DFT results

Ge6Si5C (space group P3m1) (biaxially strained by -0.8% in the (11-20) plane) was studied in PBEsol, where its relative change in the (11-20) interplanar spacing equals 0.480 %.
Within PBEsol, MoNbN2 (space group P-3m1) (biaxially strained by +2% in the (11-20) plane) is found to have a relative change in the (11-20) interplanar spacing of -1.503 %.
Within PBE, Bi3GaSc2 (space group P-6m2) (biaxially strained by -0.75% in the (11-20) plane) is found to have a relative change in the (11-20) interplanar spacing of 1.284 %.
Within r2SCAN, NbTaAg2O6 (space group R3) (biaxially strained by +0.8% in the (11-20) plane) is found to have a relative change in the (11-20) interplanar spacing of -0.802 %.
Within PBE, WZrNa2S4 (space group P-6m2) (biaxially strained by +0.5% in the (11-20) plane) is found to have a relative change in the (11-20) interplanar spacing of -0.603 %.
GaAl2As3 (space group P3m1) (-2% biaxial strain in the (11-20) plane) was studied in r2SCAN, where its relative change in the (11-20) interplanar spacing equals 1.223 %.
Within PBEsol, hcp Li (biaxially strained by +3.6% in the (11-20) plane) is found to have a relative change in the (11-20) interplanar spacing of -2.439 %.
Within PBEsol, Ru3YSi2 (space group P6/mmm) (biaxially strained by -0.5% in the (11-20) plane) is found to have a relative change in the (11-20) interplanar spacing of 0.496 %.
Within PBE, VTiC2 (space group R-3m) (biaxially strained by -1% in the (11-20) plane) is found to have a relative change in the (11-20) interplanar spacing of 0.557 %.
SnGe4STe4 (space group R3m) (biaxially strained by -0.75% in the (11-20) plane) was studied in rev-vdW-DF2, where its relative change in the (11-20) interplanar spacing equals 0.363 %.
Within PBE, Ga2PSb (space group R3m) (biaxially strained by -2.4% in the (11-20) plane) is found to have a relative change in the (11-20) interplanar spacing of 1.542 %.
Within r2SCAN, Mo3TiN4 (space group P-6m2) (biaxially strained by +2% in the (11-20) plane) is found to have a relative change in the (11-20) interplanar spacing of -1.134 %.